Formula  System  Functional  Remark  Result
unsupported 6-cation-layer Hf0.5Zr0.5O2 (100) slab cleaved from the antipolar Pbca phase  10.0 x 5.2 x 5.1 Å reference cell for hkl, interleaved Hf and Zr planes, top and bottom surfaces each with 2 HCl adsorbed per 27 Å² cell  one-shot HSE06 on r²SCAN+rVV10 orbitals and geometries  not checked against measurements; the bare film is only metastable  E_ads per HCl on the clean slab (negative if exothermic) -1.644 eV
vacuum-separated ZrO2 (100) slab containing 6 cation planes and constructed from the non-centrosymmetric orthorhombic structure (space group Pca2_1)  polar axis: c, adsorbed H2O: 2 per face, cell area: 26 Å²  one-shot HSE06 on r²SCAN+rVV10 orbitals and geometries  the same calculation in r2SCAN+rVV10 missed its lab check; the bare film is only metastable  E_ads per H2O on the clean slab (negative if exothermic) -1.109 eV
vacuum-separated HfO2 (101) slab containing 5 cation planes and constructed from the tetragonal structure (space group P42/nmc)  Miller indices referred to a 3.6 × 3.6 × 5.2 Å cell, 1 H2O adsorbed per 45 Å² surface cell on each side  one-shot HSE06 on r²SCAN+rVV10 orbitals and geometries  the same calculation in r2SCAN+rVV10 missed its lab check; the bare film is only metastable  E_ads per H2O on the clean slab (negative if exothermic) -1.664 eV